Calculated properties

Mo3ReS8 in Pmm2, uniaxial strain ε = +1.5% along [010] / PBE+D3(BJ) / volume per atom 17.4 Å3/atom